| crystal | space group | method | result |
|---|---|---|---|
| tetragonal Sr₃SnRuO₇ | I4mm | r²SCAN | per-atom electron population of the occupied Sn(5s) states 0.5; band center ε_5s − E$_F$ of occupied Sn states -8.52 eV; per-atom electron population of the occupied Sn(5p) states 0.9; band center ε_5p − E$_F$ of occupied Sn states -5.73 eV; per-atom electron population of the occupied Ru(4d) states 5.9; band center ε_4d − E$_F$ of occupied Ru states -4.07 eV |
| Y$_4$Cu$_3$Ga | Pmm2 | r²SCAN | per-atom electron population of the occupied Y(4d) states 2.1; band center ε_4d − E$_F$ of occupied Y states -1.76 eV; per-atom electron population of the occupied Cu(3d) states 9.7; band center ε_3d − E$_F$ of occupied Cu states -3.29 eV; per-atom electron population of the occupied Ga(4s) states 1.2; band center ε_4s − E$_F$ of occupied Ga states -6.36 eV |
| CrFeGe$_2$ | P2$_1$ | r²SCAN | per-atom electron population of the occupied Cr(3d) states 5.3; band center ε_3d − E$_F$ of occupied Cr states -1.98 eV; per-atom electron population of the occupied Fe(3d) states 6.8; band center ε_3d − E$_F$ of occupied Fe states -2.53 eV; per-atom electron population of the occupied Ge(4s) states 1.4; band center ε_4s − E$_F$ of occupied Ge states -9.18 eV |
| C$_4$H$_{14}$N$_3$O$_{12}$S$_2$Tb | P-1 | r²SCAN+rVV10 | per-atom electron population of the occupied N(2p) states 1.8; VBM-referenced center of mass of the occupied N 2p partial DOS -8.17 eV; per-atom electron population of the occupied H(1s) states 0.6; VBM-referenced center of mass of the occupied H 1s partial DOS -5.13 eV; per-atom electron population of the occupied Tb(5d) states 1.2; VBM-referenced center of mass of the occupied Tb 5d partial DOS -4.28 eV |
| K2Ni(SO4)2·6H2O | P21/c | r²SCAN+U | per-atom electron population of the occupied S(3p) states 1.2; VBM-referenced center of mass of the occupied S 3p partial DOS -5.87 eV; per-atom electron population of the occupied O(2p) states 5.0; VBM-referenced center of mass of the occupied O 2p partial DOS -3.27 eV |
| CsRb$_2$Pa$_3$S$_8$ | Cm | r²SCAN+rVV10 | per-atom electron population of the occupied Cs(5p) states 6.0; band center ε_5p − E$_F$ of occupied Cs states -9.49 eV; per-atom electron population of the occupied Rb(4p) states 6.0; band center ε_4p − E$_F$ of occupied Rb states -12.01 eV; per-atom electron population of the occupied Pa(6d) states 2.5; per-atom electron population of the occupied Pa(5f) states 1.7 |
| rhombohedral K₂NaPu₃O₁₂ | R-3m | r²SCAN+U | per-atom electron population of the occupied K(3p) states 6.0; VBM-referenced center of mass of the occupied K 3p partial DOS -11.78 eV; per-atom electron population of the occupied Pu(6d) states 1.6; VBM-referenced center of mass of the occupied Pu 6d partial DOS -3.50 eV; per-atom electron population of the occupied Pu(5f) states 4.8; VBM-referenced center of mass of the occupied Pu 5f partial DOS -2.03 eV |
| Ti$_4$Nb$_2$Ga$_3$C$_3$ | C2/c | r²SCAN | per-atom electron population of the occupied Ti(3d) states 2.8; band center ε_3d − E$_F$ of occupied Ti states -2.42 eV; per-atom electron population of the occupied Nb(4d) states 4.1; band center ε_4d − E$_F$ of occupied Nb states -3.07 eV; per-atom electron population of the occupied Ga(4s) states 1.2; band center ε_4s − E$_F$ of occupied Ga states -6.09 eV |